DFT results

formula, symmetry, case, method, relative spectral weight of the magnetic ions at the poorer edge of that gap [%]
MnTi2O4, P41, "double counting: following, bands: pbesol, kelvin: 600", PBEsol+DMFT at 600 K, 0.00
Mo₂O₂BrCl₅, #4, "double counting: following, bands: pbesol, kelvin: 600", PBEsol+DMFT at 600 K, 63
CrTiMoO₆, #65, -, PBEsol+DMFT at 600 K, 0.00
Mg₂MoO₄, #227, "double counting: following, bands: pbesol, kelvin: 600", PBEsol+DMFT at 600 K, 73
CrNbVO6, P42nm, "double counting: following, kelvin: 600", PBEsol+DMFT at 600 K, 80
NiFeGaO₄, #74, -, PBEsol+DMFT at 600 K, 0.00
FeO, #119, "double counting: following, bands: pbesol, kelvin: 600", PBEsol+DMFT at 600 K, 0.00
La₃NiAlS₇, #173, -, PBEsol+DMFT at 600 K, 28
Ruddlesden-Popper Ba₂RuO₄, -, -, PBEsol+DMFT at 600 K, 0.00
FeRu(BO3)2, R-3, "double counting: following, kelvin: 600", PBEsol+DMFT at 600 K, 78
FeSiO₄, #15, "double counting: following, bands: pbesol, kelvin: 600", PBEsol+DMFT at 600 K, 45